Calculated properties

δ-MoN in P63mc by HSE06 => density of states within about 0.4 eV of the Fermi level 0.274 states/eV per atom